| compound | symmetry | case | method | remark | result |
|---|---|---|---|---|---|
| monoclinic magnesium cadmium zinc oxide Mg₃Cd₂Zn₃O₈ | Cm | at 3 GPa | r²SCAN | - | lattice parameter a 22.25 angstrom; b-axis lattice constant 3.296 angstrom; lattice parameter c 5.696 angstrom; volumetric mass density 5.115 g/cc; average nearest-neighbor distance 1.977 angstrom; shortest center-to-vertex distance in the Zn coordination polyhedron 1.950 angstrom |
| tetragonal neptunium gold germanide NpAu₂Ge₂ | I4/mmm | - | MACE-MPA-0 (machine-learned potential) | not the ground state | G_VRH 19.31 GPa; Hill-averaged Young's modulus 54.14 GPa; single-crystal elastic constant C11 108.4 GPa; single-crystal elastic constant C12 73.49 GPa; single-crystal elastic constant C13 84.73 GPa; single-crystal elastic constant C33 140.2 GPa |